DFT results

Crystal & Symmetry & System & Method & Result \\
\hline
YInTe$_2$ & P6$_3$/mmc, no. 194 & (0001) face & r²SCAN+rVV10 & surface energy 0.25 J/m² \\
GdSnI$_8$O$_{23}$F & P1, no. 1 & - & r2SCAN meta-GGA & density 4.90 g/cm³; energy above competing phases 39 meV/atom; cohesive energy 3.16 eV/atom \\